## ErMn2 in No. 194
r²SCAN results
remark: 4f moments left out
log moment slope with log volume: 0.70
hydrostatic bulk modulus: 57.5 GPa

## NiGeS3 in Amm2
r2SCAN+rVV10 results
quadrupole coupling size (Ge): 6.86 MHz
highest NQR line (Ge): 1.11 MHz

## Ti3NiRh2GaAl2 in No. 38
r²SCAN results
interband ε2 (3 eV): 21
interband ε2 (5 eV): 10

## K2CaThS4 in No. 10
r2SCAN+rVV10 results
electrons per atom (filled shells, K 3p): 6.0
band centre from the valence band top (filled shells, K 3p): -12.57 eV
electrons per atom (filled shells, Th 6d): 2.3
electrons per atom (filled shells, Th 5f): 0.6
band centre from the valence band top (filled shells, Th 5f): -0.85 eV
electrons per atom (filled shells, S 3p): 5.0

## Pd3AuSn2 in P-3m1
r²SCAN results
bulk modulus: 138 GPa

## K5IrO6 in No. 12
r²SCAN results
nearest neighbours (Ir–O): 1.90 Å
nearest neighbours (K–O): 2.59 Å

## La2Ag5Zn5 in No. 47
r²SCAN results
formation energy: -0.27 eV/atom

## AgW3O9F in No. 9
r²SCAN results
formation energy: -2.15 eV/atom

## C4H10N4O6 in P21/c
r2SCAN+rVV10 results
hole mass (at 3° from a): 1.9 m_e
hole mass (along b): 30 m_e
hole mass (at 3° from the normal to the ab plane): 45 m_e

## BaIr2Zn2B in No. 123
r²SCAN results
formation energy: -0.46 eV/atom

## Ba8Zr3Sb4O24 in No. 139
r²SCAN results
distance to the next valence band: 0.03 eV

## C10H10MnN8O6 in No. 2
r2SCAN+rVV10 results
electrons per atom (filled shells, Mn 3d): 5.2
band centre from the valence band top (filled shells, Mn 3d): -1.71 eV
electrons per atom (filled shells, C 2p): 2.0
band centre from the valence band top (filled shells, C 2p): -6.34 eV
electrons per atom (filled shells, O 2p): 4.8
band centre from the valence band top (filled shells, O 2p): -4.95 eV

## Ca2Ni3RuSi4 in No. 115
r²SCAN results
unscreened plasma energy of free electrons: 4.23 eV
least unscreened plasma energy over polarisations: 3.34 eV
lowest plasmon: 17.31 eV
plasmonic quality −ε1/ε2 at 633 nm: 0.39
sunlight absorbed by an opaque piece: 40 %
daylight through a 10 nm film: 30 %

## MgMoRh6 in No. 123
r²SCAN results
formation energy: -0.28 eV/atom

## BaAg5Al7 in No. 44
r²SCAN results
field gradient Vzz (Ba): 2.04 ×10²¹ V/m²
field gradient's asymmetry (Ba): 0.84
quadrupole coupling size (Ba): 11.6 MHz
highest NQR line (Ba): 6.48 MHz

## Zr6MoAu in I4/mmm
r²SCAN results
mean Bader basin volume (Zr): 20.0 Å³
mean Bader basin volume (Mo): 23.6 Å³
mean Bader basin volume (Au): 25.5 Å³